Within DFT-r2SCAN, P on the O site (P_O) in c-In2O3 (q = +1, with off-site relaxation of the phosphorus atom) is found to have a distance from P to O (the nearest O among the neighbors of P and of its starting site) of 1.69 Å, a stretching force constant between P and O (the nearest O among the neighbors of P and of its starting site) of 18.0 eV/Å², a distance from P to In (the nearest In among the neighbors of P and of its starting site) of 2.34 Å, a stretching force constant between P and In (the nearest In among the neighbors of P and of its starting site) of 13.4 eV/Å², a distance from P to In (the 2nd to 3rd nearest In among the neighbors of P and of its starting site) of 2.53 Å and a stretching force constant between P and In (the 2nd to 3rd nearest In among the neighbors of P and of its starting site) of 6.9 eV/Å².

A Ga atom (bonded to 5 O at 1.83 to 2.05 Å) in a-Ga2O3 (undefected host, quenched structure no. 4) was studied in LAK on r2SCAN geometries (remark: such values missed their lab check; a learned potential made the glass), where its quadrupole coupling C_Q of ⁷¹Ga equals 9.7 MHz.

Within PBEsol (partly with r2SCAN force constants) + T-matrix and Boltzmann transport, Na on the Zn site (Na_Zn) in ZnO (defect charge -1, concentration 1e20 cm⁻³, carrier-phonon scattering not included) (remark: the same calculation in r2SCAN missed its lab check on dopants that give free carriers; the defect's scattering is probably a little low; the longest shear waves are probably too slow) is found to have a mean phonon-defect scattering rate (0.5 THz) of 0.037 ns⁻¹ and a mean phonon-defect scattering rate (1 THz) of 0.44 ns⁻¹.

Rh adatom (single) on Rh(111), top layer Rh_3Co in composition was studied in transition-state theory on RPBE with PBEsol's prefactor (remark: not checked against measurements; the added element's arrangement is assumed), where its rate per path of hopping in the easiest direction (25 °C) equals 450000 s⁻¹, its rate per path of hopping in the easiest direction (100 °C) equals 9.9e+06 s⁻¹, its rate per path of hopping in the easiest direction (250 °C) equals 3.4e+08 s⁻¹ and its rate per path of hopping in the easiest direction (400 °C) equals 2.4e+09 s⁻¹.

Within LAK ΔSCF on r2SCAN geometries, an O atom (neighbours Ga at 2.03 Å (which has 5 O), In at 2.03 Å (4 O), In at 2.27 Å (5 O), In at 2.28 Å (5 O); 2.56 Å from the defect) at an O vacancy holding one H (charge +1; as H on metal; the missing O was bonded to 4 In; nearest metals In at 2.0 Å, In at 2.3 Å, In at 2.5 Å, In at 2.7 Å and In at 3.6 Å) in In-Ga-Zn oxide (amorphous, 2:1:1 metal atomic ratio) (remark: not checked against measurements; a learned potential made the glass; without the cell's charged background, about 0.2 eV higher per unit of positive charge) is found to have a core-level O 1s binding-energy shift (relative to its element's mean in the defect-free film) of 0.54 eV.

Te on the Sb site (Te_Sb) in GaSb (defect charge +1, concentration 1e20 cm⁻³, carrier-phonon scattering not included) was studied in PBEsol (partly with r2SCAN force constants) + T-matrix and Boltzmann transport (remark: the same calculation in r2SCAN missed its lab check on dopants that give free carriers; the defect's scattering is probably a little low; the host's gap nearly or wholly closes in this functional), where its mean phonon-defect scattering rate (0.5 THz) equals 0.0080 ns⁻¹, its mean phonon-defect scattering rate (1 THz) equals 0.33 ns⁻¹, its mean phonon-defect scattering rate (1.5 THz) equals 6.3 ns⁻¹, its mean phonon-defect scattering rate (2 THz) equals 3.7 ns⁻¹ and its mean phonon-defect scattering rate (3 THz) equals 4.3 ns⁻¹.

the loss of one H atom from adsorbed CCHCH2CHCCH2CH2CHO to the Ru(0001) surface, leaving CCHCH2CCCH2CH2CHO* and H* was studied in optB88-vdW//rev-vdW-DF2 (remark: not checked against measurements), where its reaction energy (each species adsorbed separately) equals -0.78 eV.

Within ωB97M-V/C-PCM//B3LYP-D4 with no outer waters, [Fe(C3H2O4)(H2O)4]^+ + C3H2O4^2- = [Fe(C3H2O4)2(H2O)2]^- + 2 H2O (aqueous) (ligand, in any protonation state: malonate) (remark: the same calculation in ωB97M-V/SMD missed its lab check) is found to have a log10 of the binding constant at 25 °C of 27.8.

Within HSE06 on r2SCAN+rVV10 geometries, the AbA BaB configuration of single-layer MoSSe atop single-layer MoSe2 with the S face of the S-Mo-Se sandwich in contact (sites labeled bottom to top, uppercase for anions and lowercase for cations, strained to the same lattice parameter) (remark: not checked against measurements) is found to have a valence band maximum relative to the vacuum above (at K) of -4.971 eV, a share of the valence band maximum on layer 1 from the bottom of 100 %, a share of the valence band maximum on layer 2 from the bottom of 0.00 %, a conduction band minimum relative to the vacuum above (at K) of -3.808 eV, a share of the conduction band minimum on layer 1 from the bottom of 0.00 % and a share of the conduction band minimum on layer 2 from the bottom of 100 %.

Within PBEsol on r2SCAN geometries, a recoiling O atom in Al2O3 (corundum structure, bonded to 4 Al, 190-atom cell at 0 K, kicked about 3° off [11-20], 24° from pointing at a bonded neighbour, on a line that passes 0.2 Å from the O atom 4.8 Å ahead, one trajectory after a recoil of 42.8 eV) (remark: not checked against measurements) is found to have a potential energy over the perfect crystal's (at the trajectory's highest frame) of 28.70 eV.

La on Ru's site in a stack of amorphous HfO2 between Ru(0001) electrodes (1.0 Å from the outermost atomic plane of the electrode at interface 1, coordinated by 1 Hf and 9 Ru, 10.5×10¹³ cm⁻²) was studied in DFT-r2SCAN (remark: one site in one model; the defect moves or rebonds away from this site; only its sign was checked against measurements), where its shift of the electron barrier (positive if the effective work function rises) equals -0.05 eV.

IrBr3 in C2/m, monoclinic was studied in rev-vdW-DF2 (remark: has imaginary modes), where its highest phonon frequency, without LO-TO splitting equals 225 cm-1, its zero-point energy equals 0.027 eV/atom and its vibrational entropy at 298 K per mole of formula units equals 152.2 J/(mol K).